* monoclinic TaTiSi<sub>3</sub>C<sub>5</sub> in #8, under uniaxial strain of +1% in the [001] direction: DFT-r2SCAN density of states within about 0.2 eV of the Fermi level 0.158 states/eV per atom, energy relative to the unstrained cell 1.272 meV/atom, uniaxial stress, positive in tension 3.644 GPa
* tetragonal cobalt vanadium silicide (Co<sub>2</sub>VSi<sub>2</sub>) in #139, using the Co<sub>2</sub>ZrSi<sub>2</sub> cell parameters: WC density of states within about 0.2 eV of the Fermi level 1.048 states/eV per atom, spin polarisation near the Fermi level 42.83 %, largest spin moment on one atom 1.142 μB
* hexagonal ReIr<sub>3</sub> intermetallic in #194: LDA (VWN) (remark: doubtful) density of states within about 0.2 eV of the Fermi level 0.782 states/eV per atom
* Au7Zn2 in P-31m: DFT-r2SCAN density of states within about 0.2 eV of the Fermi level 0.241 states/eV per atom